Relaxed structures from a DFT study of Al(CH3)2 adsorbed on Al-terminated RuAl(100) precovered with 16.7 O per nm²

They can include metastable forms and reference structures, such as a clean host or a free molecule. Learned potentials proposed many of the starting structures, and made any amorphous part.

A slab (Al49C2H6O18Ru36), relaxed in rev-vdW-DF2 with the first 48 atoms held:
111
Lattice="10.7907 0 0 -4.1503 9.9606 0 0 0 27.5" pbc="T T F"
Al 0 0 6
Al 4.15 0.83 6
Al 8.3 1.66 6
Al 1.66 2.49 6
Al 5.81 3.32 6
Al -0.83 4.15 6
Al 3.32 4.98 6
Al 7.471 5.81 6
Al 0.83 6.64 6
Al 4.98 7.471 6
Al -1.66 8.3 6
Al 2.49 9.131 6
Ru 2.075 0.415 7.496
Ru 6.225 1.245 7.496
Ru -0.415 2.075 7.496
Ru 3.735 2.905 7.496
Ru 7.886 3.735 7.496
Ru 1.245 4.565 7.496
Ru 5.395 5.395 7.496
Ru -1.245 6.225 7.496
Ru 2.905 7.056 7.496
Ru 7.055 7.886 7.496
Ru 0.415 8.716 7.496
Ru 4.565 9.546 7.496
Al 0 0 8.993
Al 4.15 0.83 8.993
Al 8.3 1.66 8.993
Al 1.66 2.49 8.993
Al 5.81 3.32 8.993
Al -0.83 4.15 8.993
Al 3.32 4.98 8.993
Al 7.471 5.81 8.993
Al 0.83 6.64 8.993
Al 4.98 7.471 8.993
Al -1.66 8.3 8.993
Al 2.49 9.131 8.993
Ru 2.075 0.415 10.489
Ru 6.225 1.245 10.489
Ru -0.415 2.075 10.489
Ru 3.735 2.905 10.489
Ru 7.886 3.735 10.489
Ru 1.245 4.565 10.489
Ru 5.395 5.395 10.489
Ru -1.245 6.225 10.489
Ru 2.905 7.056 10.489
Ru 7.055 7.886 10.489
Ru 0.415 8.716 10.489
Ru 4.565 9.546 10.489
Al 4.194 0.825 11.945
Al 8.326 1.636 11.942
Al -0.805 4.171 11.93
Al 0.8 6.666 11.921
Al 4.978 7.466 11.931
Al -1.646 8.251 11.924
Al 6.655 9.918 11.925
Al 1.658 2.551 11.978
Al 5.863 3.372 12.003
Al 3.258 4.99 11.972
Al 7.412 5.745 11.993
Al 2.494 9.129 11.982
Ru 2.078 0.377 13.363
Ru 6.288 1.262 13.381
Ru -0.413 2.085 13.398
Ru 3.761 2.905 13.355
Ru 8.017 3.692 13.394
Ru 7.076 7.786 13.384
Ru 4.644 9.499 13.365
Ru 1.145 4.68 13.467
Ru 5.217 5.471 13.547
Ru -1.258 6.214 13.481
Ru 2.875 7.072 13.516
Ru 0.377 8.704 13.502
O 0.85 1.218 14.913
O 4.189 6.554 14.923
O -2.687 6.824 14.943
Al 4.442 0.933 15.006
Al 1.876 2.69 15.007
O -0.998 9.584 15.022
O -0.028 5.535 15.139
Al 2.75 9.316 15.056
O 1.546 7.983 15.228
Al -0.583 3.749 15.485
Al 7.061 5.282 15.513
Al 10.098 0.416 15.585
O 8.48 4.171 15.577
Al 5.542 7.669 15.595
O 6.245 0.931 15.739
O 3.594 2.362 15.72
Al 7.522 2.451 15.692
Al 4.616 3.917 15.662
O 4.462 9.178 15.674
Al -2.183 8.361 15.851
O 9.247 1.907 16.127
O 6.246 3.616 16.236
O 6.915 8.937 16.161
Al 0.404 6.948 16.286
O 1.045 3.455 16.468
O 6.128 6.324 16.672
O -0.985 7.746 16.896
O 3.789 4.695 17.072
Al 2.057 4.764 17.096
O 1.323 6.189 17.53
H 3.455 7.963 17.782
Al 5.008 5.834 18.054
C 4.08 7.501 18.562
H 4.812 8.257 18.898
H 6.289 3.797 19.009
C 5.881 4.733 19.42
H 3.398 7.323 19.41
H 6.715 5.279 19.891
H 5.189 4.459 20.233

A slab (Al49C2H6O18Ru36), relaxed in rev-vdW-DF2 with the first 48 atoms held:
111
Lattice="10.7907 0 0 -4.1503 9.9606 0 0 0 27.5" pbc="T T F"
Al 0 0 6
Al 4.15 0.83 6
Al 8.3 1.66 6
Al 1.66 2.49 6
Al 5.81 3.32 6
Al -0.83 4.15 6
Al 3.32 4.98 6
Al 7.471 5.81 6
Al 0.83 6.64 6
Al 4.98 7.471 6
Al -1.66 8.3 6
Al 2.49 9.131 6
Ru 2.075 0.415 7.496
Ru 6.225 1.245 7.496
Ru -0.415 2.075 7.496
Ru 3.735 2.905 7.496
Ru 7.886 3.735 7.496
Ru 1.245 4.565 7.496
Ru 5.395 5.395 7.496
Ru -1.245 6.225 7.496
Ru 2.905 7.056 7.496
Ru 7.055 7.886 7.496
Ru 0.415 8.716 7.496
Ru 4.565 9.546 7.496
Al 0 0 8.993
Al 4.15 0.83 8.993
Al 8.3 1.66 8.993
Al 1.66 2.49 8.993
Al 5.81 3.32 8.993
Al -0.83 4.15 8.993
Al 3.32 4.98 8.993
Al 7.471 5.81 8.993
Al 0.83 6.64 8.993
Al 4.98 7.471 8.993
Al -1.66 8.3 8.993
Al 2.49 9.131 8.993
Ru 2.075 0.415 10.489
Ru 6.225 1.245 10.489
Ru -0.415 2.075 10.489
Ru 3.735 2.905 10.489
Ru 7.886 3.735 10.489
Ru 1.245 4.565 10.489
Ru 5.395 5.395 10.489
Ru -1.245 6.225 10.489
Ru 2.905 7.056 10.489
Ru 7.055 7.886 10.489
Ru 0.415 8.716 10.489
Ru 4.565 9.546 10.489
Al 0.827 6.688 11.794
Al -0.859 4.06 11.898
Al 3.315 4.967 11.884
Al 0.044 0.025 11.967
Al 4.172 0.921 11.997
Al 8.296 1.633 11.957
Al 1.676 2.462 12.048
Al 5.785 3.328 11.957
Al 7.396 5.824 12.03
Al 4.926 7.436 12.02
Al -1.652 8.303 11.968
Al 2.496 9.199 11.986
Ru 6.257 1.355 13.423
Ru -0.445 2.062 13.398
Ru 7.881 3.735 13.36
Ru 1.174 4.715 13.367
Ru -1.028 6.085 13.354
Ru 2.679 6.952 13.39
Ru 4.623 9.532 13.402
Ru 2.241 0.38 13.536
Ru 5.219 5.322 13.458
Ru 6.994 7.955 13.458
Ru 0.479 8.67 13.468
Ru 3.644 3.108 13.556
O -2.281 7.033 14.756
O 1.558 7.679 15.021
O -0.446 9.651 14.964
Al 8.096 1.748 15.23
Al 10.434 0.14 15.411
O 4.331 4.3 15.366
Al 0.021 3.572 15.452
Al 6.085 3.805 15.482
Al 8.319 5.364 15.54
O 6.172 1.899 15.581
O 9.935 1.942 15.628
O 7.943 3.56 15.607
Al 3.155 5.676 15.555
Al 5.781 6.952 15.573
O 4.357 9.904 15.627
O 1.447 0.442 15.707
Al -1.97 8.613 15.768
Al 2.469 1.965 15.856
O 6.768 8.412 15.941
Al 3.053 8.616 15.886
O -0.706 5.175 15.956
Al 4.964 0.609 16.21
O 6.638 5.512 16.234
Al 0.368 6.718 16.221
O 4.098 7.147 16.186
O 1.384 3.192 16.546
O 1.808 5.783 16.769
O -0.853 7.787 16.834
O 3.764 1.599 16.91
O 1.93 9.446 16.88
Al 1.685 4.362 17.975
H 4.298 4.338 18.132
H -0.798 3.889 18.637
C 3.448 4.176 18.816
C 0.024 4.515 19.026
H -0.363 5.548 19.073
H 3.59 3.174 19.249
H 3.55 4.912 19.631
H 0.191 4.2 20.069

A slab (Al49C2H6O18Ru36), relaxed in rev-vdW-DF2 with the first 48 atoms held:
111
Lattice="10.7907 0 0 -4.1503 9.9606 0 0 0 27.5" pbc="T T F"
Al 0 0 6
Al 4.15 0.83 6
Al 8.3 1.66 6
Al 1.66 2.49 6
Al 5.81 3.32 6
Al -0.83 4.15 6
Al 3.32 4.98 6
Al 7.471 5.81 6
Al 0.83 6.64 6
Al 4.98 7.471 6
Al -1.66 8.3 6
Al 2.49 9.131 6
Ru 2.075 0.415 7.496
Ru 6.225 1.245 7.496
Ru -0.415 2.075 7.496
Ru 3.735 2.905 7.496
Ru 7.886 3.735 7.496
Ru 1.245 4.565 7.496
Ru 5.395 5.395 7.496
Ru -1.245 6.225 7.496
Ru 2.905 7.056 7.496
Ru 7.055 7.886 7.496
Ru 0.415 8.716 7.496
Ru 4.565 9.546 7.496
Al 0 0 8.993
Al 4.15 0.83 8.993
Al 8.3 1.66 8.993
Al 1.66 2.49 8.993
Al 5.81 3.32 8.993
Al -0.83 4.15 8.993
Al 3.32 4.98 8.993
Al 7.471 5.81 8.993
Al 0.83 6.64 8.993
Al 4.98 7.471 8.993
Al -1.66 8.3 8.993
Al 2.49 9.131 8.993
Ru 2.075 0.415 10.489
Ru 6.225 1.245 10.489
Ru -0.415 2.075 10.489
Ru 3.735 2.905 10.489
Ru 7.886 3.735 10.489
Ru 1.245 4.565 10.489
Ru 5.395 5.395 10.489
Ru -1.245 6.225 10.489
Ru 2.905 7.056 10.489
Ru 7.055 7.886 10.489
Ru 0.415 8.716 10.489
Ru 4.565 9.546 10.489
Al 10.757 0.03 11.928
Al 1.646 2.533 11.942
Al -0.843 4.171 11.913
Al 7.454 5.841 11.881
Al 4.967 7.479 11.915
Al 2.521 9.094 11.924
Al 4.159 0.788 12.034
Al 8.295 1.622 11.963
Al 5.807 3.231 12
Al 3.324 4.95 11.97
Al 0.83 6.665 11.961
Al -1.63 8.379 11.981
Ru 1.177 4.593 13.349
Ru -1.285 6.283 13.319
Ru 1.955 0.525 13.365
Ru -0.467 2.099 13.409
Ru 3.721 2.876 13.429
Ru 7.915 3.769 13.396
Ru 5.486 5.399 13.418
Ru 6.976 7.95 13.418
Ru 6.269 1.074 13.481
Ru 2.949 7.03 13.466
Ru 4.61 9.464 13.543
Ru 0.517 8.658 13.579
O -2.483 7.177 14.866
Al -1.536 8.689 14.903
O 9.074 2.909 14.998
Al 5.687 3.284 15.023
O 6.867 4.674 14.975
Al 3.1 4.873 14.97
O 4.346 6.194 15.014
O 7.357 0.088 15.118
O 5.917 8.733 15.085
Al 0.385 6.357 15.162
O 1.696 7.632 15.186
O 1.677 0.078 15.632
Al -0.141 3.77 15.598
Al -0.072 0.569 15.654
Al 2.526 1.848 15.746
O 3.834 3.385 15.668
O 1.408 4.935 15.667
Al 5.313 0.844 15.907
Al 8.119 1.607 15.867
Al 7.952 5.795 15.956
O 0.832 2.354 16.113
O -1.068 5.293 16.136
Al 5.351 7.311 16.189
O 6.468 2.256 16.302
Al 2.743 8.63 16.281
O 9.4 0.888 16.749
O 3.762 1.08 16.773
H -0.8 7.84 16.839
O 6.702 6.503 16.905
O 3.992 7.84 17.082
O 1.57 9.576 17.155
C -1.025 8.191 17.882
H -2.121 8.252 17.968
Al 0.025 9.85 18.145
H -0.695 7.347 18.511
H 5.059 1.639 19.797
C 4.414 0.75 19.876
H 3.454 1.079 20.305
H 4.878 0.073 20.611

A slab (Al49C2H6O18Ru36), relaxed in rev-vdW-DF2 with the first 48 atoms held:
111
Lattice="10.7907 0 0 -4.1503 9.9606 0 0 0 27.5" pbc="T T F"
Al 0 0 6
Al 4.15 0.83 6
Al 8.3 1.66 6
Al 1.66 2.49 6
Al 5.81 3.32 6
Al -0.83 4.15 6
Al 3.32 4.98 6
Al 7.471 5.81 6
Al 0.83 6.64 6
Al 4.98 7.471 6
Al -1.66 8.3 6
Al 2.49 9.131 6
Ru 2.075 0.415 7.496
Ru 6.225 1.245 7.496
Ru -0.415 2.075 7.496
Ru 3.735 2.905 7.496
Ru 7.886 3.735 7.496
Ru 1.245 4.565 7.496
Ru 5.395 5.395 7.496
Ru -1.245 6.225 7.496
Ru 2.905 7.056 7.496
Ru 7.055 7.886 7.496
Ru 0.415 8.716 7.496
Ru 4.565 9.546 7.496
Al 0 0 8.993
Al 4.15 0.83 8.993
Al 8.3 1.66 8.993
Al 1.66 2.49 8.993
Al 5.81 3.32 8.993
Al -0.83 4.15 8.993
Al 3.32 4.98 8.993
Al 7.471 5.81 8.993
Al 0.83 6.64 8.993
Al 4.98 7.471 8.993
Al -1.66 8.3 8.993
Al 2.49 9.131 8.993
Ru 2.075 0.415 10.489
Ru 6.225 1.245 10.489
Ru -0.415 2.075 10.489
Ru 3.735 2.905 10.489
Ru 7.886 3.735 10.489
Ru 1.245 4.565 10.489
Ru 5.395 5.395 10.489
Ru -1.245 6.225 10.489
Ru 2.905 7.056 10.489
Ru 7.055 7.886 10.489
Ru 0.415 8.716 10.489
Ru 4.565 9.546 10.489
Al 0.046 0.058 11.943
Al 8.281 1.606 11.946
Al -0.842 4.089 11.943
Al 3.384 5.004 11.933
Al 0.806 6.654 11.853
Al 4.15 0.928 11.98
Al 1.662 2.442 12.039
Al 5.752 3.328 11.961
Al 7.471 5.808 11.961
Al 4.892 7.421 11.972
Al -1.63 8.296 11.959
Al 2.494 9.19 11.972
Ru 7.843 3.689 13.339
Ru 6.22 1.327 13.398
Ru -0.503 2.048 13.401
Ru 1.265 4.62 13.366
Ru -1.114 6.124 13.403
Ru 2.684 6.999 13.393
Ru 6.951 7.959 13.372
Ru 4.661 9.474 13.42
Ru 2.222 0.367 13.534
Ru 5.477 5.399 13.455
Ru 0.458 8.709 13.465
Ru 3.618 3.15 13.583
O -2.483 7.11 14.771
O 1.503 7.724 14.992
O -0.523 9.626 14.96
Al 7.935 1.75 15.274
Al 8.059 5.333 15.315
Al -0.115 3.587 15.393
Al 5.749 3.644 15.388
Al 10.349 0.187 15.458
Al 3.098 5.582 15.548
Al 5.629 7.22 15.507
O 1.378 0.52 15.608
O 5.985 1.762 15.562
O 9.769 1.964 15.641
O 4.204 9.889 15.604
O 7.637 3.55 15.652
O 3.959 3.972 15.68
O -0.916 5.204 15.764
O 6.259 5.547 15.75
Al -2.115 8.642 15.825
Al 2.421 2.067 15.928
Al 2.918 8.596 15.958
Al 0.231 6.72 16.099
O 3.974 7.132 16.186
O 6.672 8.525 16.188
Al 4.808 0.5 16.295
O 1.201 3.196 16.553
O 1.652 5.765 16.663
O -0.934 7.799 16.804
O 3.589 1.451 17.015
O 1.812 9.389 16.987
Al 1.44 4.423 17.944
H -1.108 4.041 18.421
H 4.015 4.482 18.375
H -0.661 5.701 18.847
C 3.113 4.192 18.939
C -0.299 4.657 18.85
H 3.263 3.145 19.245
H -0.215 4.365 19.91
H 3.094 4.808 19.854

A slab (Al49C2H6O18Ru36), relaxed in rev-vdW-DF2 with the first 48 atoms held:
111
Lattice="10.7907 0 0 -4.1503 9.9606 0 0 0 27.5" pbc="T T F"
Al 0 0 6
Al 4.15 0.83 6
Al 8.3 1.66 6
Al 1.66 2.49 6
Al 5.81 3.32 6
Al -0.83 4.15 6
Al 3.32 4.98 6
Al 7.471 5.81 6
Al 0.83 6.64 6
Al 4.98 7.471 6
Al -1.66 8.3 6
Al 2.49 9.131 6
Ru 2.075 0.415 7.496
Ru 6.225 1.245 7.496
Ru -0.415 2.075 7.496
Ru 3.735 2.905 7.496
Ru 7.886 3.735 7.496
Ru 1.245 4.565 7.496
Ru 5.395 5.395 7.496
Ru -1.245 6.225 7.496
Ru 2.905 7.056 7.496
Ru 7.055 7.886 7.496
Ru 0.415 8.716 7.496
Ru 4.565 9.546 7.496
Al 0 0 8.993
Al 4.15 0.83 8.993
Al 8.3 1.66 8.993
Al 1.66 2.49 8.993
Al 5.81 3.32 8.993
Al -0.83 4.15 8.993
Al 3.32 4.98 8.993
Al 7.471 5.81 8.993
Al 0.83 6.64 8.993
Al 4.98 7.471 8.993
Al -1.66 8.3 8.993
Al 2.49 9.131 8.993
Ru 2.075 0.415 10.489
Ru 6.225 1.245 10.489
Ru -0.415 2.075 10.489
Ru 3.735 2.905 10.489
Ru 7.886 3.735 10.489
Ru 1.245 4.565 10.489
Ru 5.395 5.395 10.489
Ru -1.245 6.225 10.489
Ru 2.905 7.056 10.489
Ru 7.055 7.886 10.489
Ru 0.415 8.716 10.489
Ru 4.565 9.546 10.489
Al 0.046 0.059 11.944
Al 8.281 1.606 11.946
Al -0.842 4.089 11.943
Al 3.384 5.004 11.933
Al 0.806 6.654 11.853
Al 4.151 0.928 11.98
Al 1.662 2.442 12.039
Al 5.752 3.328 11.962
Al 7.471 5.808 11.961
Al 4.893 7.421 11.973
Al -1.63 8.296 11.958
Al 2.494 9.19 11.972
Ru 7.843 3.689 13.339
Ru 6.22 1.327 13.398
Ru -0.503 2.049 13.402
Ru 1.265 4.62 13.366
Ru -1.115 6.125 13.402
Ru 2.684 6.999 13.393
Ru 6.952 7.958 13.372
Ru 4.662 9.474 13.42
Ru 2.222 0.366 13.533
Ru 5.477 5.398 13.455
Ru 0.458 8.708 13.465
Ru 3.618 3.151 13.583
O -2.482 7.109 14.771
O 1.503 7.723 14.992
O -0.522 9.625 14.96
Al 7.936 1.75 15.274
Al 8.061 5.332 15.316
Al -0.113 3.587 15.396
Al 5.75 3.643 15.389
Al 10.35 0.187 15.459
Al 3.099 5.581 15.548
Al 5.63 7.219 15.507
O 1.378 0.519 15.608
O 5.986 1.761 15.562
O 9.77 1.964 15.642
O 4.204 9.889 15.604
O 7.637 3.549 15.652
O 3.96 3.971 15.68
O -0.915 5.202 15.768
O 6.26 5.546 15.751
Al -2.115 8.641 15.826
Al 2.422 2.066 15.927
Al 2.919 8.595 15.957
Al 0.231 6.72 16.1
O 3.975 7.132 16.185
O 6.673 8.524 16.188
Al 4.809 0.498 16.293
O 1.204 3.195 16.553
O 1.652 5.765 16.663
O -0.934 7.798 16.805
O 3.59 1.448 17.013
O 1.812 9.387 16.987
Al 1.452 4.421 17.944
H -1.095 4.042 18.429
H 4.019 4.589 18.382
C 3.139 4.199 18.92
C -0.28 4.646 18.865
H -0.635 5.691 18.881
H 3.349 3.141 19.137
H -0.19 4.334 19.918
H 3.091 4.737 19.882

A slab (Al48O18Ru36), relaxed in rev-vdW-DF2 with the first 48 atoms held:
102
Lattice="10.7907 0 0 -4.1503 9.9606 0 0 0 27.5" pbc="T T F"
Al 0 0 6
Al 4.15 0.83 6
Al 8.3 1.66 6
Al 1.66 2.49 6
Al 5.81 3.32 6
Al -0.83 4.15 6
Al 3.32 4.98 6
Al 7.471 5.81 6
Al 0.83 6.64 6
Al 4.98 7.471 6
Al -1.66 8.3 6
Al 2.49 9.131 6
Ru 2.075 0.415 7.496
Ru 6.225 1.245 7.496
Ru -0.415 2.075 7.496
Ru 3.735 2.905 7.496
Ru 7.886 3.735 7.496
Ru 1.245 4.565 7.496
Ru 5.395 5.395 7.496
Ru -1.245 6.225 7.496
Ru 2.905 7.056 7.496
Ru 7.055 7.886 7.496
Ru 0.415 8.716 7.496
Ru 4.565 9.546 7.496
Al 0 0 8.993
Al 4.15 0.83 8.993
Al 8.3 1.66 8.993
Al 1.66 2.49 8.993
Al 5.81 3.32 8.993
Al -0.83 4.15 8.993
Al 3.32 4.98 8.993
Al 7.471 5.81 8.993
Al 0.83 6.64 8.993
Al 4.98 7.471 8.993
Al -1.66 8.3 8.993
Al 2.49 9.131 8.993
Ru 2.075 0.415 10.489
Ru 6.225 1.245 10.489
Ru -0.415 2.075 10.489
Ru 3.735 2.905 10.489
Ru 7.886 3.735 10.489
Ru 1.245 4.565 10.489
Ru 5.395 5.395 10.489
Ru -1.245 6.225 10.489
Ru 2.905 7.056 10.489
Ru 7.055 7.886 10.489
Ru 0.415 8.716 10.489
Ru 4.565 9.546 10.489
Al 8.291 1.64 11.95
Al 5.817 3.341 11.923
Al 3.271 5.005 11.882
Al 0.857 6.579 11.948
Al -1.652 8.324 11.923
Al 0.031 0.046 11.955
Al 4.172 0.91 11.968
Al 1.674 2.422 11.998
Al -0.814 4.116 11.961
Al 7.376 5.806 12.017
Al 4.939 7.449 11.973
Al 2.487 9.184 11.991
Ru -1.239 6.224 13.303
Ru 6.232 1.38 13.407
Ru -0.49 2.07 13.402
Ru 3.746 3.092 13.438
Ru 7.877 3.732 13.382
Ru 1.314 4.423 13.43
Ru 5.189 5.339 13.411
Ru 6.983 7.961 13.412
Ru 4.628 9.523 13.407
Ru 2.213 0.366 13.505
Ru 2.818 7.02 13.489
Ru 0.444 8.694 13.459
O -2.392 7.128 14.795
O 1.438 7.704 14.932
O -0.526 9.653 14.945
Al 8.026 1.792 15.27
Al 10.345 0.194 15.442
Al -0.213 3.719 15.379
O 4.249 4.316 15.352
Al 5.994 3.847 15.468
Al 8.209 5.438 15.532
Al 5.69 7.049 15.525
O 1.368 0.556 15.619
O 6.105 1.939 15.576
Al 2.439 2.092 15.57
O 7.863 3.613 15.641
O 4.249 9.937 15.629
O 9.891 2.019 15.71
O 1.571 3.681 15.681
Al 2.811 5.387 15.751
Al -2.096 8.693 15.82
O 3.932 7.109 15.911
Al 2.899 8.61 15.869
O -0.845 5.264 16.049
O 6.674 8.501 16.064
Al 4.844 0.681 16.168
O 6.517 5.581 16.183
Al 0.254 6.791 16.392
O 3.624 1.738 16.764
O 1.779 9.482 16.834
O 1.712 6.05 16.93
O -0.986 7.896 16.899
